First-principles data

* Ba2Ta2Se2OF2 [I4/mmm], on the lattice of Ba2V2Se2OF2: r²SCAN density of states within about 0.2 eV of the Fermi energy 0.345 states/eV per atom
* MoFe3Si2 [P4/mmm], +1.6% uniaxial strain along [001], other dimensions held: MS-B86bl density of states within about 0.2 eV of the Fermi energy 0.443 states/eV per atom, E_strained − E_unstrained 3.936 meV atom⁻¹, uniaxial stress (tension positive) 7.106 GPa
* In3Se2S2 [C2/m], -4.5% biaxial strain in the (001) plane: LDA density of states within about 0.2 eV of the Fermi energy 0.191 states/eV per atom, E_strained − E_unstrained 35.09 meV atom⁻¹, average in-plane normal stress (+ tensile, − compressive) -5.663 GPa
* Sr2TiAlO6 [Fm-3m], on the lattice of Sr2ZrAlO6: PBEsol density of states within about 0.2 eV of the Fermi energy 0.461 states/eV per atom
* Sc2Ru3Pt [R-3m]: HSE06 density of states within about 0.2 eV of the Fermi energy 0.401 states/eV per atom, Hill-averaged shear modulus GH 73.58 GPa, Young's modulus (Voigt–Reuss–Hill average) 197.1 GPa, C11 316.6 GPa, C12 209.3 GPa, C13 119.2 GPa
* In4BSb5 [Imm2]: PBEsol+D3 density of states within about 0.2 eV of the Fermi energy 0.048 states/eV per atom
* Sc2S [P4/nmm], -0.75% biaxial strain in the (100) plane: HSE06 density of states within about 0.2 eV of the Fermi energy 0.545 states/eV per atom, E_strained − E_unstrained 1.032 meV atom⁻¹, average in-plane normal stress (+ tensile, − compressive) -0.999 GPa
* MgAg2SnSe4 [P-42m], -1.5% uniaxial strain along [001]: PBEsol density of states within about 0.2 eV of the Fermi energy 0.091 states/eV per atom, E_strained − E_unstrained 0.439 meV atom⁻¹, uniaxial stress (tension positive) -0.345 GPa
* Cu2In [P4/nmm]: r2SCAN+SOC density of states within about 0.2 eV of the Fermi energy 0.363 states/eV per atom
* Ni3Al [Fm-3m]: r2SCAN+rVV10 density of states within about 0.2 eV of the Fermi energy 0.691 states/eV per atom, mean Fermi speed 3.085 10⁵ m/s
* MgYIr4 [F-43m]: r²SCAN density of states within about 0.2 eV of the Fermi energy 0.865 states/eV per atom, orientationally averaged unscreened plasma frequency 3.513 eV, orientation-averaged ρλ product 13.44 10⁻¹⁶ Ω m²
* FeCuN [P4/nmm], at 12 GPa: LDA density of states within about 0.2 eV of the Fermi energy 1.060 states/eV per atom, DOS spin polarization near EF -45.44 %, maximum site-projected spin moment 1.716 μB
* AlTiTa [P4/nmm]: r²SCAN density of states within about 0.2 eV of the Fermi energy 0.919 states/eV per atom, orientationally averaged unscreened plasma frequency 4.727 eV, intraband plasma frequency ωp (E ∥ ab) 5.586 eV, intraband plasma energy for polarisation parallel to the c axis 2.154 eV, orientation-averaged ρλ product 9.311 10⁻¹⁶ Ω m², ab-plane ρ × λ 6.669 10⁻¹⁶ Ω m²
* BaCa4Cd [P4/mmm]: HSE06 density of states within about 0.2 eV of the Fermi energy 0.934 states/eV per atom, Hill-averaged shear modulus GH 9.67 GPa, Young's modulus (Voigt–Reuss–Hill average) 24.42 GPa, C11 29.89 GPa, C12 8.17 GPa, C13 13.99 GPa
* Co4AlIn2Ge [Pmmm]: LDA density of states within about 0.2 eV of the Fermi energy 0.644 states/eV per atom, DOS spin polarization near EF 21.78 %, maximum site-projected spin moment 0.510 μB
* VS2 [R3m]: LDA density of states within about 0.2 eV of the Fermi energy 0.927 states/eV per atom, mean Fermi speed 2.296 10⁵ m/s, maximum site-projected spin moment 0.000 μB
* Hf4CuZn [P4/mmm]: r²SCAN density of states within about 0.2 eV of the Fermi energy 0.591 states/eV per atom
* LaAg2Al2 [I4/mmm]: AM05 density of states within about 0.2 eV of the Fermi energy 0.631 states/eV per atom
* YCuMg5 [P4/mmm]: HSE06 density of states within about 0.2 eV of the Fermi energy 0.528 states/eV per atom, Hill-averaged shear modulus GH 24.30 GPa, Young's modulus (Voigt–Reuss–Hill average) 61.35 GPa, C11 60.03 GPa, C12 40.47 GPa, C13 26.65 GPa
* HfNiZn2 [F-43m]: HSE06 density of states within about 0.2 eV of the Fermi energy 0.306 states/eV per atom, mean Fermi speed 5.515 10⁵ m/s, Hill-averaged shear modulus GH 44.26 GPa, Young's modulus (Voigt–Reuss–Hill average) 119.4 GPa, C11 161.0 GPa, C12 117.1 GPa
* BaNa2Y [P4/mmm]: HSE03 (remark: doubtful: it relaxed to a cell whose proportions differ from the given one's by over 8%) density of states within about 0.2 eV of the Fermi energy 1.191 states/eV per atom, mean Fermi speed 2.477 10⁵ m/s
* LaIr2Al2 [I4/mmm], on the lattice of LaIr2Ga2: HISS+SOC density of states within about 0.2 eV of the Fermi energy 0.422 states/eV per atom
* TaFe3Ni2 [Fmm2]: PBEsol+SOC density of states within about 0.2 eV of the Fermi energy 0.873 states/eV per atom, maximum site-projected spin moment 2.564 μB, largest single-atom μ_orb (magnitude) 0.078 μB
* YSc2InN [P4/mmm]: HSE12 density of states within about 0.2 eV of the Fermi energy 0.376 states/eV per atom, Hill-averaged shear modulus GH 84.39 GPa, Young's modulus (Voigt–Reuss–Hill average) 200.7 GPa, C11 208.7 GPa, C12 70.18 GPa, C13 46.01 GPa